First-principles data

[r²SCAN] interstitial H in the HfSiO4/Si(001) interface region, 0.1 Å into the Si from interface 2, the lower (001) face of Si against HfSiO4, bonded to 1 O at charge +1, bonded to 1 Si at charge -1, Fermi level at the VBM of Si, against H2 molecules (remark: one site in one model; not checked against measurements): formation energy (charge +1) = 0.68 eV
[optB88-vdW//rev-vdW-DF2] Hf(NH2)Cp adsorbed on Hf/N-terminated HfN(100) (remark: the same calculation in rev-vdW-DF2 missed its lab check): formation energy (against Hf(s), CH4(g), NH3(g) and H2(g)) = 2.62 eV
[HSE06 (relaxed in HSE06)] O interstitial in 1:2:1 (In:Ga:Zn) amorphous In-Ga-Zn oxide, at a site where it rests at charge 0 as a peroxide ion, with O bonded to In at 2.11 Å, In at 2.21 Å, and O bonded to Zn at 2.03 Å, Zn at 2.21 Å, In at 2.25 Å, Fermi level at the conduction band minimum, against ½O2 (remark: a learned potential made the glass; not checked against measurements, and a related check on crystals missed; one site in one model): formation energy (charge 0) = 0.55 eV, formation energy (charge -1) = 0.40 eV, formation energy (charge -2) = -1.04 eV
[rev-vdW-DF2] cyclo[CH(SiH)CHCHCHCH] adsorbed on Si-terminated HfSi(210) (axes b < c < a) (remark: this method missed its lab check): formation energy (against SiH4(g), CH4(g) and H2(g)) = 4.64 eV
[optB88-vdW//rev-vdW-DF2] Pt(CH3)(cod) adsorbed on Pt(111), cod: 1,5-cyclooctadiene (remark: the same calculation in rev-vdW-DF2 missed its lab check): formation energy (against Pt(s), CH4(g) and H2(g)) = 6.93 eV
[rev-vdW-DF2] Al(hfac) adsorbed on Al/Cu-terminated θ-CuAl2(101), hfac: hexafluoroacetylacetonate (remark: this method missed its lab check): formation energy (against Al(s), H2O(g), CH4(g), HF(g) and H2(g)) = 7.10 eV
[optB88-vdW//rev-vdW-DF2] N adatom on Ru(0001) precovered with 2.9 PF3 per nm², supercell area of 1.02 nm² (remark: the same calculation in rev-vdW-DF2 missed its lab check on clean surfaces): formation energy (against NH3(g) and H2(g)) = -0.31 eV, change in adsorption energy from the clean surface (positive if weaker) = 0.06 eV
[rev-vdW-DF2] cyclo[CCCHCH(O)CH] adsorbed on Ir(100) (remark: this method missed its lab check): formation energy (against H2O(g), CH4(g) and H2(g)) = 5.45 eV
[r2SCAN+rVV10//rev-vdW-DF2] CH3C(ads) on the mixed Ni–Si termination of NiSi(010) (unit cell edges b < a < c) (remark: the same calculation in rev-vdW-DF2 missed its lab check): formation energy (against CH4(g) and H2(g)) = 1.53 eV
[HSE06] interstitial H near the interface of SiO2 on Si(111), 3.4 Å into the amorphous SiO2 from interface 1, bonded to 1 O at charge +1, bonded to 1 Si at charge -1, Fermi level at the VBM of Si, against H2 molecules (remark: one site in one model; its rebonding leaves an atom further out short of a bond; the H stays a proton, with its electrons on the stack's own atoms; not checked against measurements): formation energy (charge 0) = 2.06 eV
[r2SCAN+rVV10//rev-vdW-DF2] SiHI2 adsorbed on Si-terminated tetragonal MoSi2(112) precovered with 1.8 C6H6 per nm², supercell area of 1.65 nm² (remark: the same calculation in rev-vdW-DF2 missed its lab check on clean surfaces): formation energy (against HI(g), SiH4(g) and H2(g)) = -2.63 eV
[r²SCAN] interstitial O atom in the vicinity of the a-HfO2/a-Al2O3 interface, d = 5.1 Å from interface 2 into a-Al2O3, bonding: 2 O (q = +2), 3 Al (q = -2), EF = VBM of a-HfO2, reference: molecular O2 (remark: one site in one model; includes a wider rearrangement of the stack; the defect moves or rebonds away from this site; not converged with the cell's size; not checked against measurements): formation energy (charge -2) = 1.89 eV